Computed values

1. beta-Ga2O3 (010) (clean surface), surface Ga atom (bonded to 3 O, and to N of the adsorbate; level with the adsorbate-free surface's top heavy atom) beside the adsorbed product of the step NH3 → NH2* + H* (NH3 dissociates at a bond to H), surface coverage 0.73 nm⁻²: r2SCAN ΔSCF on r2SCAN+rVV10 geometries (remark: its lab check passed, but had no case like this; the surface is metastable, as it has a lower form; the product may have lower forms) Ga 2p3/2 relative binding energy (substrate line set to zero) -0.07 eV, Ga 2p3/2 CLS in the initial-state approximation, relative to the substrate peak -0.09 eV, final-state contribution to the Ga 2p3/2 core-level shift relative to the substrate peak 0.02 eV
2. clean (10-10)-oriented GaN surface, surface Ga atom (bonded to 3 N, and to Cl of the adsorbate; 0.2 Å below the adsorbate-free surface's top heavy atom; one of 2 alike) beside reacted SiCl4 (split into Cl3Si (on Ga and N) and Cl (on Ga)), surface coverage 1.01 nm⁻²: HSE06 ΔSCF on r2SCAN+rVV10 geometries (remark: its lab check passed, but had no case like this; other products may be lower) Ga 2p3/2 relative binding energy (substrate line set to zero) 0.46 eV